Task: estimate the optPBE-vdW result for MgScTa in No. 156.
Answer: formation enthalpy 0.15 eV per atom

Q: What does hybrid DFT (HSE06) give for WTaAl10 in P312?
A: The formation enthalpy is -0.20 eV per atom.